Simulation summary

TiN(111) + 1 ML O (next-layer N sites) + 1/3 ML H (on O), reaction O-H* + Ru(dmbd)(CO)3 → O-Ru(CO)3(dmbd·H)* (Ru(dmbd)(CO)3 = tricarbonyl(2,3-dimethylbutadiene)ruthenium), 0.93 nm² cell
functional: r²SCAN+rVV10
H–C bond length of the newly formed bond in the product: 1.12 angstrom
Ru–O bond length of the newly formed bond in the product: 2.21 angstrom

amorphous Si2N2O with 1.7 NH2, 3.4 OH and 3.4 NH per nm², reaction N-H* + Ru(PhEt)(Et-chd) → N-Ru(PhEt)(Et-chd·H)* (Ru(PhEt)(Et-chd) = (1-ethyl-1,4-cyclohexadiene)(ethylbenzene)ruthenium), 1.18 nm² cell
functional: r²SCAN+rVV10
remark: its edge-sharing tetrahedra may be unusually reactive; one patch of a glass that a learned potential made; the slab has a lower form
H–C bond length of the newly formed bond in the product: 1.09 angstrom
Ru–N bond length of the newly formed bond in the product: 2.40 angstrom

a-SiO₂ in the dried state (surface concentration of free OH: 1.4/nm²) with Si sites that are strained and exposed, reaction O-H* + Mo(PhEt)2 → O-Mo(PhEt)(PhEt·H)* (Mo(PhEt)2 = bis(ethylbenzene)molybdenum), 1.45 nm² cell
functional: r²SCAN+rVV10
remark: one patch of a glass that a learned potential made; the slab has a lower form
H–C bond length of the newly formed bond in the product: 1.09 angstrom
Mo–O bond length of the newly formed bond in the product: 2.08 angstrom

β-Si3N4(0001) with 6.0 OH and 6.0 NH per nm², reaction N-H* + Ru(C6H6)(chd) → N-Ru(chd)(C6H6·H)* (Ru(C6H6)(chd) = (benzene)(1,3-cyclohexadiene)ruthenium), 1.50 nm² cell
functional: r²SCAN+rVV10
remark: other bonds change too; the path runs on past a lower product; the slab has a lower form
H–C bond length of the newly formed bond in the product: 1.10 angstrom
Ru–N bond length of the newly formed bond in the product: 2.33 angstrom